Formula; Symmetry; System; Method; Remark; Result
0.25 ML O(hcp)/Ru(0001)-(2×2); -; "N atom (bonded to 2 H and C, and to Ru of the surface; donating 2 H bonds to O) of intact adsorbed tBuNH2, coverage 0.99 × 10¹⁴ cm⁻²"; PBEsol ΔSCF on r2SCAN+rVV10 geometries; not checked against measurements; core-level N 1s binding-energy shift (relative to N bonded to 2 H and C in gaseous tBuNH2, after adding the adsorbate-free surface's work function) -0.03 eV
wurtzite AlN; P63mc; Al on N's site, charge -2, atom: N with 4 Al at 1.83 to 1.94 Å, 3.3 Å from the defect; PBEsol ΔSCF on r2SCAN geometries; such values missed their lab check; core-level N 1s binding-energy shift (relative to the perfect crystal) -1.26 eV
fluorinated (-111) facet of m-HfO2 (θ_F = 18.3 nm⁻²); -; "N atom (bonded to 2 C and Hf, and to Hf of the surface; N-C 1.48 to 1.49 Å, N-Hf 2.35 Å, N-surface Hf 2.16 Å) of intact adsorbed Hf(NMe2)4, coverage 0.76 × 10¹⁴ cm⁻²"; PBEsol ΔSCF on r2SCAN+rVV10 geometries; "not checked against measurements; the surface is metastable, as it has a lower form; a bond of the surface opens"; core-level N 1s binding-energy shift (relative to N bonded to 2 C and Hf in gaseous Hf(NMe2)4) 2.37 eV
GaN capped with SiO2 on its polar surfaces; -; "N atom (bonded to 1 H at 1.00 Å and 3 Ga at 1.95 to 1.96 Å; bonded to the added H; 6.2 Å into the GaN from the interface at the N face (000-1) of GaN) at interstitial H (charge +1; 5.2 Å into the GaN from the interface at the N face (000-1) of GaN) in a stack"; HSE06 ΔSCF; "atoms' shifts narrowly missed their lab check; one small model of the interface"; core-level N 1s binding-energy shift (relative to the mean line inside the GaN without the defect) 1.20 eV
Al0.25Ga0.75N capped with Si3N4 on its polar surfaces; -; "N atom (bonded to 1 Si at 1.88 Å, 1 Al at 1.89 Å and 2 Ga at 1.98 to 2.04 Å; 5.2 Å from the defect's centre; 0.7 Å into the Al0.25Ga0.75N from the interface at the N face (000-1) of Al0.25Ga0.75N) at an N vacancy (charge -1; 1.8 Å into the amorphous Si3N4 from the interface at the N face (000-1) of Al0.25Ga0.75N) in a stack"; r2SCAN ΔSCF on HSE06 geometries; "atoms' shifts narrowly missed their lab check; one small model of the interface"; core-level N 1s binding-energy shift (relative to the same atom without the defect) 1.64 eV
α-cristobalite SiO2(101) surface with 4.9 single silanol groups per nm²; -; "N atom (in C12H31MoN4; bonded to 2 C and Mo; N-C 1.45 Å, N-Mo 1.97 Å) of the adsorbed product of the step O-H* + Mo(NtBu)2(NMe2)2 → O-Mo(NtBu)(NHtBu)(NMe2)2*, coverage 0.61 × 10¹⁴ cm⁻²"; r2SCAN ΔSCF on r2SCAN+rVV10 geometries; "not checked against measurements; the product may have lower forms"; "core-level N 1s binding-energy shift (relative to N bonded to 2 C and Mo in gaseous Mo(NtBu)2(NMe2)2) 0.33 eV; initial-state part of the N 1s shift (relative to N bonded to 2 C and Mo in gaseous Mo(NtBu)2(NMe2)2) 1.08 eV; final-state (screening) part of the N 1s shift (relative to N bonded to 2 C and Mo in gaseous Mo(NtBu)2(NMe2)2) -0.75 eV"
Si(001) with an overlayer of Si4O5N2; -; "N atom (bonded to 3 Si at 1.71 to 1.75 Å; 2.2 Å from the defect's centre; 0.3 Å into the amorphous Si4O5N2 from the interface) at interstitial H (charge -1; 1.9 Å into the Si from the interface) in a stack"; r2SCAN ΔSCF on HSE06 geometries; "atoms' shifts narrowly missed their lab check; one small model of the interface"; core-level N 1s binding-energy shift (relative to the same atom without the defect) -1.10 eV
pristine CoSi2(111) terminated by a complete Si–Co–Si triple layer; -; "N atom (in C6H18N3Si; bonded to 2 C and Si, and to Si of the surface; one of 2 alike) of reacted SiH(NMe2)3 (split into C6H18N3Si (on Co and Si) and H (on Co)), coverage 0.91 × 10¹⁴ cm⁻²"; RPBE ΔSCF on r2SCAN+rVV10 geometries; "not checked against measurements; other products may be lower"; core-level N 1s binding-energy shift (relative to N bonded to 2 C and Si in gaseous SiH(NMe2)3, after adding the adsorbate-free surface's work function) 0.97 eV
sinoite (disilicon dinitride oxide); -; F dopant on an O site, charge +1, atom: N with 3 Si at 1.68 to 1.75 Å, 2.7 Å from the defect; r2SCAN ΔSCF; such values missed their lab check; "core-level N 1s binding-energy shift (relative to the perfect crystal) 1.03 eV; initial-state part of the N 1s shift (relative to the perfect crystal) 1.04 eV; final-state (screening) part of the N 1s shift (relative to the perfect crystal) -0.01 eV"
(0001) surface of β-Si3N4 with NH2 and NH coverages of 6.0 and 6.0 nm⁻²; -; "N atom (in C10H24N3W; bonded to 2 C and W) of the adsorbed product of the step N-H* + W(NtBu)2(NMe2)2 → N-W(NtBu)2(NMe2)* + HNMe2, coverage 0.67 × 10¹⁴ cm⁻²"; r2SCAN ΔSCF on r2SCAN+rVV10 geometries; "not checked against measurements; the product may have lower forms"; "core-level N 1s binding-energy shift (relative to N bonded to 2 C and W in gaseous W(NtBu)2(NMe2)2) -0.77 eV; initial-state part of the N 1s shift (relative to N bonded to 2 C and W in gaseous W(NtBu)2(NMe2)2) 0.02 eV; final-state (screening) part of the N 1s shift (relative to N bonded to 2 C and W in gaseous W(NtBu)2(NMe2)2) -0.79 eV"
TiN(001)/a-Al2O3/TiN(001) stack with 5.2 extra O atoms per nm²; -; "N atom (bonded to 6 Ti at 2.10 to 2.15 Å; 3.0 Å from the defect's centre; 2.2 Å into the electrode from the electrode's outer plane) at an N vacancy (4.3 Å into the electrode from the electrode's outer plane) in a stack"; PBEsol ΔSCF on r2SCAN geometries; "atoms' shifts narrowly missed their lab check; one small model of the interface; the stack has a lower, rebuilt form"; "core-level N 1s binding-energy shift (relative to the same atom without the defect) 0.09 eV; initial-state part of the N 1s shift (relative to the same atom without the defect) 0.07 eV; final-state (screening) part of the N 1s shift (relative to the same atom without the defect) 0.02 eV"
clean Mo(110); -; N atom (bonded to 2 C and Si, and to Mo of the surface) of intact adsorbed SiMe3(NMe2), coverage 0.89 × 10¹⁴ cm⁻²; r2SCAN ΔSCF on r2SCAN+rVV10 geometries; "not checked against measurements; at best metastable, as a reacted form is lower"; "core-level N 1s binding-energy shift (relative to N bonded to 2 C and Si in gaseous SiMe3(NMe2), after adding the adsorbate-free surface's work function) 0.59 eV; initial-state part of the N 1s shift (relative to N bonded to 2 C and Si in gaseous SiMe3(NMe2), after adding the adsorbate-free surface's work function) 3.05 eV; final-state (screening) part of the N 1s shift (relative to N bonded to 2 C and Si in gaseous SiMe3(NMe2), after adding the adsorbate-free surface's work function) -2.46 eV"
bare NiAl(110); -; "N atom (bonded to 2 C and Si, and to Al of the surface; one of 2 alike) of intact adsorbed SiMe2(NMe2)2, coverage 1.08 per nm²"; r2SCAN ΔSCF on r2SCAN+rVV10 geometries; "not checked against measurements; the hole is probably overscreened in this small cell"; "core-level N 1s binding-energy shift (relative to N bonded to 2 C and Si in gaseous SiMe2(NMe2)2, after adding the adsorbate-free surface's work function) 1.04 eV; final-state (screening) part of the N 1s shift (relative to N bonded to 2 C and Si in gaseous SiMe2(NMe2)2, after adding the adsorbate-free surface's work function) -2.18 eV"
Si2N2O on Si(001); -; "N atom (bonded to 1 H at 1.02 Å and 2 Si at 1.74 to 1.75 Å; 4.6 Å into the amorphous Si2N2O from the interface) in a stack"; r2SCAN ΔSCF on HSE06 geometries; "atoms' shifts narrowly missed their lab check; one small model of the interface"; core-level N 1s binding-energy shift (relative to the mean line inside the amorphous Si2N2O) 0.62 eV
clean Ir(111); -; "N atom (in C6H18N3Sn; bonded to 2 C and Sn) of reacted Sn(NMe2)4 (split into C6H18N3Sn (on Ir) and C2H6N (on Ir)), coverage 0.98 × 10¹⁴ cm⁻²"; RPBE ΔSCF on r2SCAN+rVV10 geometries; "not checked against measurements; other products may be lower; the hole is probably overscreened in this small cell; a charge-transfer final state, so the main line may lie higher"; core-level N 1s binding-energy shift (relative to N bonded to 2 C and Sn in gaseous Sn(NMe2)4, after adding the adsorbate-free surface's work function) 0.08 eV
wurtzite GaN; P63mc; As on N's site next to interstitial H, charge -1, atom: N with 4 Ga at 1.91 to 1.99 Å, 2.4 Å from the defect; HSE06 ΔSCF on r2SCAN geometries; such values missed their lab check; core-level N 1s binding-energy shift (relative to the perfect crystal) -0.97 eV
Al2O3(0001) (α phase, clean surface); -; "N atom (in C9H24HfN3; bonded to 2 C and Hf, and to Al of the surface; one of 2 alike) of the adsorbed product of the step Hf(NEtMe)4 → Hf(NEtMe)3* + NEtMe*, coverage 0.73 × 10¹⁴ cm⁻²"; r2SCAN ΔSCF on r2SCAN+rVV10 geometries; "not checked against measurements; the product may have lower forms"; "core-level N 1s binding-energy shift (relative to N bonded to 2 C and Hf in gaseous Hf(NEtMe)4) 0.76 eV; initial-state part of the N 1s shift (relative to N bonded to 2 C and Hf in gaseous Hf(NEtMe)4) 1.38 eV; final-state (screening) part of the N 1s shift (relative to N bonded to 2 C and Hf in gaseous Hf(NEtMe)4) -0.62 eV"
bare TiN(100) surface; -; "N atom (in N2; bonded to N) of reacted N2O (split into N2 (on Ti) and O (on Ti)), coverage 0.86 × 10¹⁴ cm⁻²"; RPBE ΔSCF on r2SCAN+rVV10 geometries; "not checked against measurements; other products may be lower"; core-level N 1s binding-energy shift (relative to N bonded to N in gaseous N2O, after adding the adsorbate-free surface's work function) -6.05 eV
Si(100)-(2×1) with the dangling bond of every dimer atom saturated by one Cl; -; "N atom (in C4H12N2Sn; bonded to 2 C and Sn; N-C 1.45 Å, N-Sn 2.02 Å) of reacted Sn(NMe2)4 (split into C4H12Cl2N2Sn (with Cl2 from the slab, with no bond to the surface) and 2 × C2H6N (on Si)), coverage 0.85 × 10¹⁴ cm⁻²"; r2SCAN ΔSCF on r2SCAN+rVV10 geometries; "not checked against measurements; other products may be lower"; "core-level N 1s binding-energy shift (relative to N bonded to 2 C and Sn in gaseous Sn(NMe2)4) -0.03 eV; initial-state part of the N 1s shift (relative to N bonded to 2 C and Sn in gaseous Sn(NMe2)4) 1.10 eV; final-state (screening) part of the N 1s shift (relative to N bonded to 2 C and Sn in gaseous Sn(NMe2)4) -1.13 eV"
orthorhombic Hf0.5Zr0.5O2 between TiN(111) electrodes; -; "N atom (bonded to 3 Ti at 2.10 to 2.15 Å and 2 Zr at 2.15 to 2.19 Å; 3.6 Å from the defect's centre; 1.3 Å outside the electrode's outer plane that the polarization points towards) at Al on Ti's site (in the electrode's outer plane that the polarization points towards) in a stack"; LAK ΔSCF on r2SCAN geometries; "atoms' shifts narrowly missed their lab check; one small model of the interface; includes a wider rearrangement of the stack; atoms move off their sites; the stack's own moments are left out"; core-level N 1s binding-energy shift (relative to the same atom without the defect) -0.38 eV
(010)-oriented β-Ga2O3 with a hydroxylated surface (terminal OH: 5.8 × 10¹⁴ cm⁻², bridging OH: 5.8 × 10¹⁴ cm⁻²); -; "N atom (in C6H6N; bonded to H and C, and to Ga of the surface) of the adsorbed product of the step OH* + aniline → NHPh* + H2O, coverage 0.73 × 10¹⁴ cm⁻²"; HSE06 ΔSCF on r2SCAN+rVV10 geometries; "not checked against measurements; the product may have lower forms"; core-level N 1s binding-energy shift (relative to N bonded to 2 H and C in gaseous aniline) -2.89 eV
bare RuAl(110) surface; -; "N atom (bonded to 2 C and Sn; one of 2 alike) of intact adsorbed Sn(NMe2)4, coverage 1.00 × 10¹⁴ cm⁻²"; PBEsol ΔSCF on r2SCAN+rVV10 geometries; "not checked against measurements; partly dissociated, with a bond stretched by over 18%; at best metastable, as a reacted form is lower"; core-level N 1s binding-energy shift (relative to N bonded to 2 C and Sn in gaseous Sn(NMe2)4, after adding the adsorbate-free surface's work function) -0.83 eV
cubic boron nitride; -; N vacancy, charge +1, atom: N with 4 B at 1.52 to 1.59 Å, 2.5 Å from the defect; HSE06 ΔSCF on r2SCAN geometries; such values missed their lab check; core-level N 1s binding-energy shift (relative to the perfect crystal) 0.76 eV
bare amorphous InGaZnO4 substrate; -; N atom (bonded to 2 C and Zr, and to Zn of the surface) of intact adsorbed Zr(NMe2)4, coverage 0.86 × 10¹⁴ cm⁻²; PBEsol ΔSCF on r2SCAN+rVV10 geometries; "not checked against measurements; one small patch, and a learned potential made the glass; partly dissociated, with a bond stretched by over 18%"; core-level N 1s binding-energy shift (relative to N bonded to 2 C and Zr in gaseous Zr(NMe2)4) 1.44 eV